orthorhombic Mn₃Fe₂Ni₂ (Imm2), under 15 GPa by DFT (PBEsol) (remark: doubtful) → volume 10 Å³/atom